Calculated properties

According to r2SCAN+U, rhombohedral Mn2FeNbO6 in No. 146 has a root-mean-square displacement of manganese along the c axis at 298 K of 0.090 Å, a Mn RMS displacement ⊥ c at 298 K of 0.077 Å, a root-mean-square displacement of iron along the c axis at 298 K of 0.072 Å, a Fe RMS displacement ⊥ c at 298 K of 0.068 Å, a root-mean-square displacement of niobium along the c axis at 298 K of 0.063 Å and a Nb RMS displacement ⊥ c at 298 K of 0.063 Å.
According to r2SCAN + spin-orbit coupling, hole carriers in monoclinic SnTaNbO6 in No. 8 has a Seebeck coefficient at 600 K and a carrier concentration of 1e+18 cm⁻³ of 765 μV K⁻¹, a Seebeck coefficient at 600 K and a carrier concentration of 1e+19 cm⁻³ of 567 μV K⁻¹, a Seebeck coefficient at 600 K and a carrier concentration of 1e+20 cm⁻³ of 369 μV K⁻¹ and a Seebeck coefficient at 600 K and a carrier concentration of 1e+21 cm⁻³ of 175 μV K⁻¹.
At the HSE level, SbSe2 in C2/m shows an electronic dielectric constant of 11.4, a refractive index n of 3.38, a birefringence of 1.089, a R (below Eg) of 0.295 and an electronic dipole polarizability of 15.8 Å³ per formula unit.
According to r2SCAN + spin-orbit coupling, electrons in beta-Zn2P2O7 in C2/m has a Seebeck coefficient at 900 K and a carrier concentration of 1e+18 cm⁻³ of -530 μV K⁻¹, a Seebeck coefficient at 900 K and a carrier concentration of 1e+19 cm⁻³ of -333 μV K⁻¹ and a Seebeck coefficient at 900 K and a carrier concentration of 1e+20 cm⁻³ of -152 μV K⁻¹.
At the r²SCAN level, tetragonal BaPdSn3 in No. 107 shows a maximum phonon wavenumber of 173 cm-1, a centroid of the phonon DOS of 103 cm-1, a Debye characteristic temperature from the first moment of the phonon spectrum of 198 K, a widest gap in the phonon density of states of 0 cm-1, a ZPE of 19.2 meV per atom and a specific heat capacity at constant volume cV (T = 298 K) of 0.203 J/(g K).
According to r²SCAN, monoclinic Ta4CN in No. 12 has a mean on-site force constant Φii of Ta of 281 N/m, a mean on-site force constant Φii of C of 295 N/m and a mean on-site force constant Φii of N of 233 N/m.
At the r²SCAN level, orthorhombic IrIn3 in No. 62 (at a temperature of 300 K) shows a phonon frequency at 50% of cumulative κ_lat (grain size 100 nm) of 44 cm-1 and a phonon frequency at 90% of cumulative κ_lat (grain size 100 nm) of 107 cm-1.
At the r2SCAN+U level, rhombohedral CaFe2Ti2(PO4)6 in No. 146 (remark: without LO-TO splitting) shows a highest optical phonon frequency at Γ of 1197 cm-1.
At the r²SCAN level, tetragonal La2NiGa10 in No. 139 shows an a-axis plasma energy of 3.9 eV and a Drude plasma energy ħω_p in the c direction of 2.0 eV.
At the r2SCAN + spin-orbit coupling level, negative charge carriers (e⁻) in hexagonal LaTeF in No. 194 shows a Seebeck coefficient at 900 K and a carrier concentration of 1e+18 cm⁻³ of -512 μV K⁻¹, a Seebeck coefficient at 900 K and a carrier concentration of 1e+19 cm⁻³ of -322 μV K⁻¹ and a Seebeck coefficient at 900 K and a carrier concentration of 1e+20 cm⁻³ of -152 μV K⁻¹.
At the HSE06 + spin-orbit coupling level, hole carriers in rhombohedral Cu3VTe3Se in No. 160 shows a highest power factor normalised by the relaxation time at 300 K with a Seebeck coefficient of magnitude no less than 100 microvolts per K of 2.5 ×10¹⁰ W/(m K² s) and a highest power factor normalised by the relaxation time at 600 K with a Seebeck coefficient of magnitude no less than 100 microvolts per K of 15 ×10¹⁰ W/(m K² s).
At the r2SCAN+U and HSE06 level, orthorhombic Mn2O(PO4) in No. 62 shows an ε(0) of 10.